{"formula": "Cd5S3Te2", "sg": "Cm", "case": "P_S (site 2 of 3), 1 in 9", "xc": "r2SCAN meta-GGA", "lattice constant a [Å]": 7.480, "lattice constant b [Å]": 4.327, "lattice constant c [Å]": 18.11, "mean distance from the doped site to its 4 nearest neighbours [Å]": 2.516, "change in volume per atom [%]": -0.179}
{"formula": "HfTa2Si2", "sg": "P4/mbm", "case": "neutral Ta vacancy, 30-atom cell, from the pure elements", "xc": "DFT (PBEsol)", "defect formation energy [eV]": 2.99}
{"formula": "Tl6SBr4", "sg": "P4/mnc", "case": "neutral V_Br, 44-atom cell", "xc": "r2SCAN meta-GGA", "mean outward shift of the defect site's first shell of neighbours [Å]": -0.085, "largest shift of a host atom [Å]": 0.179}
{"formula": "CdS", "sg": "Cmc21", "measured": "CdS (P63mc): hole mass 0.81 m_e (300 K)", "xc": "DFT (PBEsol)", "hole mass (harmonic mean over directions) [m_e]": 0.320}
{"formula": "Ge4SeTe3", "sg": "Pmc21", "case": "Sb_Ge (next to 1 Se), 6.25% Sb", "xc": "HSE06 hybrid DFT", "calculated widest gap near the Fermi level [eV]": 0.235, "calculated gap between filled and empty levels [eV]": 0.000}
{"formula": "SrPd3CuB", "sg": "P6/mmm", "xc": "r2SCAN meta-GGA", "lattice constant a [Å]": 5.565, "lattice constant c [Å]": 7.182}
{"formula": "LaAuZn2Si", "sg": "Imm2", "case": "(010) surface, 12.7 Å film", "xc": "WC", "remark": "doubtful: it includes the strain energy of another functional's geometry", "surface energy [J/m²]": 1.49}
{"formula": "Ca2GaAl", "sg": "Cmcm", "case": "neutral Ga-on-Al antisite, 32-atom cell", "xc": "HSE06 hybrid DFT", "density of states within about 0.4 eV of the Fermi level [states/eV per atom]": 0.459}
{"formula": "CsMnCl3", "sg": "Pm-3m", "case": "Bi_Mn, 1 in 8", "xc": "MS-B86bl", "net spin moment of the cell [μB]": 4.002, "largest spin moment on one atom [μB]": 4.508}
{"formula": "Y3AlN", "sg": "Pm-3m", "case": "Sn_Al, 1 in 8", "xc": "optB88-vdW", "density of states within about 0.4 eV of the Fermi level [states/eV per atom]": 0.420}
{"formula": "Sr4N2HBr", "sg": "R-3m", "case": "O_N, 1 in 8", "xc": "r2SCAN meta-GGA", "remark": "doubtful: the moment doesn't fit the electron count, so bands are partly filled on this k-mesh", "net spin moment of the cell [μB]": 0.586, "largest spin moment on one atom [μB]": 0.022}
{"formula": "Hf4Se7S", "sg": "Pm", "xc": "r²SCAN+D3(BJ)", "energy of formation [eV per atom]": -1.59}
{"formula": "YB6", "sg": "Pm-3m", "case": "Bi_Y, 1 in 8", "xc": "MS-PBEl", "density of states within about 0.4 eV of the Fermi level [states/eV per atom]": 0.182}
{"formula": "V3Ru5", "sg": "Pbam", "case": "(100) facet, 5.2 Å film", "xc": "vdW-DF-C09", "remark": "doubtful: it includes the strain energy of another functional's geometry", "surface energy [J/m²]": 3.58}
{"formula": "Hf3TiS4Se4", "case": "atomically thin sheet", "xc": "sX-LDA", "calculated widest gap near the Fermi level [eV]": 0.914, "calculated gap between filled and empty levels [eV]": 0.914}
{"formula": "Zr3PtPd2Al3", "sg": "P-62m", "case": "(10-10) surface, 17.9 Å film", "xc": "DFT (PBEsol)", "work function [eV]": 3.73}
{"formula": "Pd7Au2", "sg": "C2/m", "xc": "optB86b-vdW", "density of states within about 0.4 eV of the Fermi level [states/eV per atom]": 1.544}
{"formula": "Mn5Ir", "sg": "P-62m", "case": "(10-10) surface, 3.8 Å film", "xc": "DFT-LDA", "remark": "doubtful", "work function [eV]": 4.02}
{"formula": "Ru5CoAl6", "sg": "P4/mmm", "case": "neutral V_Ru (site 3 of 3), 24-atom cell, from the pure elements", "xc": "DFT (PBEsol)", "defect formation energy [eV]": 1.41}
{"formula": "Ti2GaC MAX phase", "case": "(11-20) facet, 6.1 Å film", "xc": "r2SCAN meta-GGA", "surface energy [J/m²]": 2.45}
{"formula": "Sc3Al5Ir4Co2Ni2", "sg": "Pm", "xc": "SevenNet-0 (machine-learned potential)", "elastic Debye temperature [K]": 274.9}
{"formula": "Sn3Ge4C", "sg": "P3m1", "case": "(11-20) facet, 8.1 Å film", "xc": "r2SCAN meta-GGA", "mean distance to the nearest neighbour [Å]": 2.356, "distance between the film's outermost nuclei [Å]": 7.382, "shortest distance between two atoms [Å]": 1.842}
{"formula": "VW5N6", "sg": "P-6m2", "xc": "r2SCAN meta-GGA", "density of states within about 0.4 eV of the Fermi level [states/eV per atom]": 0.482}
{"formula": "HfPdSb", "sg": "Pnma", "case": "(010) facet, 10.9 Å film", "xc": "BLYP", "remark": "doubtful: it includes the strain energy of another functional's geometry", "surface energy [J/m²]": 0.48}
{"formula": "Nb5Te4", "sg": "I4/m", "case": "(110) facet, 21.8 Å film", "xc": "DFT (PBEsol)", "density of states within about 0.2 eV of the Fermi level [states/eV per atom]": 0.575}
{"formula": "Tl2PbZrS4", "sg": "C2/c", "case": "Br substituting for S (1-fold site), 12.5% Br", "xc": "HSE06 hybrid DFT", "calculated widest gap near the Fermi level [eV]": 1.647, "calculated gap between filled and empty levels [eV]": 0.000}
{"formula": "Sn5S6Se4", "sg": "C2/m", "case": "atomically thin sheet, 2 layers", "xc": "rVV10", "ionization potential [eV]": 6.34}
{"formula": "Mg5Pt6Al", "sg": "Immm", "case": "Fe_Pt (13-fold site), 1 in 12", "xc": "r2SCAN meta-GGA", "density of states within about 0.4 eV of the Fermi level [states/eV per atom]": 0.255, "spin polarisation near the Fermi level [%]": -11.29, "net spin moment of the cell [μB]": 2.5, "largest spin moment on one atom [μB]": 2.910}
{"formula": "CaAg4Zn2", "sg": "I4/mmm", "xc": "r2SCAN meta-GGA", "calculated band gap [eV]": 0.00}
{"formula": "HfZr2N", "sg": "Immm", "case": "(010) facet, 10.9 Å film", "xc": "DFT (PBEsol)", "calculated band gap [eV]": 0.00}
{"formula": "InBiO4", "sg": "P2/c", "case": "Ga_In, 1 in 4", "xc": "HSE06 hybrid DFT", "calculated widest gap near the Fermi level [eV]": 1.609, "calculated gap between filled and empty levels [eV]": 1.041}
{"formula": "La2PtAl3", "sg": "R-3m", "xc": "r2SCAN meta-GGA", "lattice constant a [Å]": 5.667, "lattice constant c [Å]": 13.70}